Simulation summary

At the rigid-ion Morse (force field) level, Ba2O6SnTi [P4/mmm, tetragonal] shows a cell volume per atom of 13.4 Å^3/atom. According to DFT-HSE06, O8Si2SnTi [P3, trigonal] (P3 site ordering, fraction of unlike pairs = 100%) (remark: doubtful: it includes the strain energy of another functional's geometry) has a relative energy vs. the P3 ordering with 25% heteroatomic pairs of -19.35 meV per atom. According to PBE+U, AgCoAsO4 [P21/c] has a cell length a of 5.373 Å, a b-axis lattice constant of 10.90 Å, a c of 9.171 Å and a lattice parameter β (conventional cell) of 124.4 deg. According to PET-OMAD-S (machine-learned potential), AlAsBiGa [Pmm2, orthorhombic] (+1% uniaxial deformation along [001]) has a cell volume per atom of 27.1 Å^3/atom. According to rVV10, MoSnTe8Zr2 [P2/m, monoclinic] (remark: not the ground state) has a ΔEf of -0.42 eV/atom. At the DFT-PBEsol level, B1 CSi (remark: doubtful: it includes the strain energy of another functional's geometry) shows an energy per atom referenced to form 1 in space group P63mc of 656.3 meV per atom. According to HSE06@PBE, wurtzite AlSb (shear strain of +2.25% between the [11-20] and [0001] directions) has a calculated band gap of 1.57 eV. As measured, unstrained AlSb (F-43m) has a band gap of 1.6 eV (300 K). At the Stillinger-Weber (force field) level, an atomically thin sheet of S2W (+3.2% in-plane uniaxial strain perpendicular to the shortest lattice vector, other dimensions fixed) shows an E(ε) − E(0) of 11.15 meV per atom and a 2D uniaxial stress σ (positive in tension) of 3.851 N/m. According to LDA (VWN), RhPt [R-3m] (-3% biaxial strain in the (10-10) plane) has an average DOS within approximately ±0.2 eV of the Fermi level of 1.534 states/eV per atom and an avg. Fermi velocity vF of 4.541 10⁵ m/s. According to DFT-PBE, AlAuI6K2 [P4/mmm, tetragonal] (under 2 GPa) has a cell length a of 5.632 Å, a c of 11.48 Å, a volumetric mass density of 4.847 g/cm3, an average distance from each atom to its closest neighbor of 2.994 Å, a minimum distance from Al to its nearest neighbors of 2.691 Å and a longest Al bond length in the first coordination shell of 2.816 Å. At the PET-OMat-S (machine-learned potential) level, Pb4C3Ge [Amm2] (+1% uniaxial strain along [001]) shows a cell volume per atom of 22.7 Å^3/atom. At the DFT-PBEsol level, w-AlN (-1.6% uniaxial deformation along [11-20]) shows a harmonic mean of the directional hole effective masses of 0.725 m₀, an E(ε) − E(0) of 2.783 meV per atom and a uniaxial stress (tension positive) of -5.288 GPa. At the DFT-r2SCAN level, O4SiTi [C2/m, monoclinic] (+3% axial strain along [010] at fixed cross-section) shows an average electron effective mass of 1.37 m₀. According to PET-OMAD-S (machine-learned potential), zinc-blende GaSb has a bulk modulus B of 48 GPa. Experiment gives GaSb (F-43m) a bulk modulus of 56 GPa (polycrystal, 298 K). At the DFT-PBEsol level, Ge3Si3N8 [Pm] (-1.5% uniaxial strain along [100]) shows a cell length a of 7.705 Å, a b-axis lattice constant of 3.001 Å, a c of 7.854 Å, a volumetric mass density of 4.341 g/cm3, an average distance from each atom to its closest neighbor of 1.766 Å and a minimum distance from N to its nearest neighbors of 1.733 Å. At the DFT-PBEsol level, ScAl2N3 [P63mc] (on the lattice of GaAl2N3) shows a frequency of the lowest Γ-point optical mode (negative values denote imaginary frequencies) of 59.75 1/cm, a ⟨ε∞⟩ of 5.517, a long-wavelength refractive index n∞ averaged over polarisation directions of 2.349 and an optical birefringence (extraordinary minus ordinary) of -0.014.